DFT results

- LiBaAs (P63/mmc): HSE03 calculated smallest direct gap 1.389 eV
- B2NP (P-4m2): DFT-LDA lowest optical phonon at the zone centre (negative if imaginary) 258.3 cm⁻¹
- Ag3As11 (Cm), +2% biaxial strain in the (001) plane: DSH calculated band gap 0.95 eV
- Si4GeC3 (P-43m), +0.8% biaxial strain in the (001) plane: optB88-vdW volume 13.1 Å³ per atom